| crystal | system | theory | remark | isotropic ²⁹Si hyperfine parameter A_iso [MHz] | A_dip(²⁹Si) (A∥ = A_iso + 2A_dip) [MHz] |
|---|---|---|---|---|---|
| 3C-SiC | W_Si, 3C polytype, charge +1, spin 1/2, about D2d symmetry, nucleus: Si with 4 C at 1.88 to 1.89 Å, 5.34 Å from the atom with the most spin, mean of 8 alike | r2SCAN on HSE06 geometries | the isotropic part lacks core polarization | -2.10 | -0.10 |